Computed values

band alignment (HSE06, as a correction to r2SCAN+rVV10) predicts that the (111) surface of double perovskite cesium sodium scandium chloride (remark: about 1.4 eV more on a face of like energy) has a HSE06 driving force for water oxidation at pH 7 of 1.45 eV.